First-principles data

theta-alumina, H-Mg pair (H(i)–Mg(Al)), charge +1, spin 1/2, on the Al site with 6 O at a mean 1.93 Å, about C1 symmetry, nucleus: H with 1 O at 0.98 Å, part of the defect, 3.67 Å from the atom with the most spin by HSE06 hybrid DFT (remark: HSE06, which gave the structure, may spread the hole too far) => isotropic ¹H HFCC a_iso 0.03 MHz, ¹H anisotropic hyperfine constant b (A∥ = a + 2b) 1.27 MHz, Voronoi spin population of the atom 0.000 electrons
HfO2 (Pca21), C on O's site next to interstitial H, charge 0, spin 1/2, on the O site with 3 Hf at a mean 2.10 Å, about C1 symmetry, nucleus: H with 1 C at 1.10 Å and 3 Hf at 2.41 to 2.55 Å, part of the defect, 1.1 Å from the atom with the most spin by HSE06 hybrid DFT (remark: this charge is never the stable one; the electron may be partly the host's own) => isotropic ¹H HFCC a_iso -18.6 MHz, ¹H anisotropic hyperfine constant b (A∥ = a + 2b) -15.9 MHz, Voronoi spin population of the atom 0.059 electrons, integrated s spin density inside the atomic PAW sphere -0.004 electrons, spin-up minus spin-down p occupation in the atom's PAW sphere 0.006 electrons